DFT results

| Crystal | Case | Method | Remark | Result |
|---|---|---|---|---|
| SiH3(NMe2) adsorbed on hydroxylated rutile SnO2(110), with 4.7 terminal OH and 4.7 bridging OH per nm² | coverage 0.78 per nm², intact | r2SCAN+rVV10 | - | closest H···N hydrogen-bonding contact, surface O-H as donor 1.45 Å; largest Δd(Si-N) on adsorption 0.052 Å; largest Δd(C-N) on adsorption 0.027 Å |
| SiMe3(NEt2) adsorbed on Si(100)-(2×1), with one OH and one H on each dimer, and every OH on the same side of the row | undissociated, 0.85 molecules/nm² | r2SCAN+rVV10 | - | closest H···N hydrogen-bonding contact, surface O-H as donor 1.70 Å; largest Δd(Si-N) on adsorption 0.042 Å; largest Δd(C-N) on adsorption 0.018 Å; largest Δd(Si-C) on adsorption -0.010 Å |
| EtSH adsorbed on amorphous Si2N2O with 1.7 NH2, 3.4 OH and 3.4 NH per nm² | coverage 0.85 per nm², intact | r2SCAN+rVV10 | one small patch, and a learned potential made the glass; the surface is metastable, as it has a lower form | shortest hydrogen bond donated by the adsorbate's S-H group, H···N distance 2.25 Å; largest Δd(S-H) on adsorption 0.012 Å |
| RuCpEt(CO)2 adsorbed on 4H-SiC(0001), with one OH on each top Si atom | undissociated, 1.02 molecules/nm² | r2SCAN+rVV10 | an idealized termination | shortest O-H···O hydrogen bond length, from surface H to acceptor O 2.24 Å |
| H2O adsorbed on zinc-blende ZnS(110), with one H2S for each top Zn, a third of them split into SH and H | undissociated, 0.82 molecules/nm² | r2SCAN+rVV10 | the surface is metastable, as it has a lower form | closest H···O hydrogen-bonding contact, surface S-H as donor 1.96 Å; largest Δd(O-H) on adsorption 0.014 Å |
| HBr on CH3-passivated amorphous SiO2 with 4.1 Si-bound CH3 groups per square nanometre | undissociated, 0.69 molecules/nm² | r2SCAN+rVV10 | one small patch, and a learned potential made the glass | shortest hydrogen bond donated by the adsorbate's Br-H group, H···O distance 2.02 Å; largest Δd(Br-H) on adsorption 0.017 Å |
| SiI4 adsorbed on TiN(111), with a full layer of NH in the places of the next N | coverage 1.08 per nm², intact | r2SCAN+rVV10 | an idealized termination | closest H···I hydrogen-bonding contact, surface N-H as donor 2.88 Å; largest Δd(I-Si) on adsorption 0.087 Å |
| bis(1-dimethylamino-2-propoxo)nickel adsorbed on hydroxylated α-Al2O3(0001), with 15.3 bridging OH per nm² | undissociated, 0.73 molecules/nm² | r2SCAN+rVV10 | - | shortest O-H···O hydrogen bond length, from surface H to acceptor O 2.27 Å; largest Δd(Ni-O) on adsorption 0.010 Å; largest Δd(Ni-N) on adsorption 0.010 Å |
| HCl on a fluorinated bixbyite In2O3(111) slab with 10.1 surface F per nm² | undissociated, 0.56 molecules/nm² | r2SCAN+rVV10 | one of several forms of this termination; at best metastable, as a reacted form is lower in r2SCAN+rVV10 | shortest hydrogen bond donated by the adsorbate's Cl-H group, H···F distance 1.92 Å; largest Δd(Cl-H) on adsorption 0.019 Å |
| Ta(NtBu)(NEt2)3 adsorbed on hydroxylated monoclinic HfO2(-111), with 2.3 terminal OH, 2.3 bridging OH and 2.3 H2O per nm² | undissociated, 0.57 molecules/nm² | r2SCAN+rVV10 | - | closest H···N hydrogen-bonding contact, surface O-H as donor 1.59 Å; largest Δd(Ta-N) on adsorption 0.073 Å; largest Δd(C-N) on adsorption 0.012 Å |
| N2O adsorbed on hydroxylated anatase TiO2(001) with 4.7 × 10¹⁴ terminal OH per cm² | undissociated, 0.78 molecules/nm² | r2SCAN+rVV10 | the real surface's reconstruction is left out | closest H···N hydrogen-bonding contact, surface O-H as donor 2.20 Å; largest Δd(N-O) on adsorption -0.002 Å; largest N-N bond length change upon adsorption -0.001 Å |
| HCl adsorption complex on hydroxylated wz-ZnO(10-10) (3.0 terminal OH/nm², 3.0 bridging OH/nm², 3.0 H2O/nm²) | undissociated, 0.75 molecules/nm² | r2SCAN+rVV10 | at best metastable, as a reacted form is lower in r2SCAN+rVV10 | shortest hydrogen bond donated by the adsorbate's Cl-H group, H···O distance 1.59 Å; largest Δd(Cl-H) on adsorption 0.066 Å |
| XeF2 on mixed F/NH-terminated β-Si3N4(0001), 6.0 F and 6.0 NH per nm² | undissociated, 0.67 molecules/nm² | r2SCAN+rVV10 | at best metastable, as a reacted form is lower in r2SCAN+rVV10 | closest H···F hydrogen-bonding contact, surface N-H as donor 2.14 Å; largest Δd(Xe-F) on adsorption 0.034 Å |
| acetic acid adsorbed on Si0.5Ge0.5(100), with OH on each dimer's Si and H on its Ge, on alternate sides of the row | undissociated, 0.82 molecules/nm² | r2SCAN+rVV10 | one random arrangement of the alloy; at best metastable, as a reacted form is lower in r2SCAN+rVV10 | shortest O-H···O hydrogen bond length, from the adsorbate's H to the acceptor 1.76 Å; largest Δd(C-O) on adsorption -0.034 Å; largest Δd(O-H) on adsorption 0.022 Å; largest Δd(C-H) on adsorption 0.009 Å |
| HCl adsorbed on θ-TaN(0001), with a full layer of NH in the places of the next N | coverage 1.12 per nm², intact | r2SCAN+rVV10 | an idealized termination; at best metastable, as a reacted form is lower in r2SCAN+rVV10 | shortest hydrogen bond donated by the adsorbate's Cl-H group, H···N distance 2.32 Å; largest Δd(Cl-H) on adsorption 0.039 Å |
| H2O adsorbed on hydroxylated MgO(111), with 13.1 bridging OH per nm² | undissociated, 1.09 molecules/nm² | r2SCAN+rVV10 | - | shortest O-H···O hydrogen bond length, from the adsorbate's H to the acceptor 1.69 Å; largest Δd(O-H) on adsorption 0.038 Å |
| H2O on 1L h-BN, free-standing | undissociated, 0.74 molecules/nm² | r2SCAN+rVV10 | - | shortest hydrogen bond donated by the adsorbate's O-H group, H···N distance 2.27 Å; largest Δd(O-H) on adsorption 0.004 Å |
| atomic F adsorbed on AlN(0001), with NH2 on three in four of the top Al atoms and NH3 on the rest | coverage 1.00 per nm² | r2SCAN+rVV10 | the slab has an unscreened polarization field | closest H···F hydrogen-bonding contact, surface N-H as donor 1.45 Å |